Calculations on W substituting for Co at the coincidence interface of Si-terminated CoSi₂(111) with N-terminated WC-type TaN(0001) (areal solute density 1/0.86 nm⁻², commensurate 7:12 surface cells, θ = 10.9°, ε(TaN) = -2.2%, -2.2%) with r2SCAN (remark: not checked against measurements; an idealized interface, with no sites tried inside the TaN; a lower structure may exist; the clean interface may be only metastable; the conductor would break within itself first; the fracture surfaces are metastable) yield a free-surface segregation energy from its most stable form, off the lattice sites beside an empty Co site, in bulk CoSi2 (negative if bound) (solute on the TaN fracture surface) of -2.16 eV.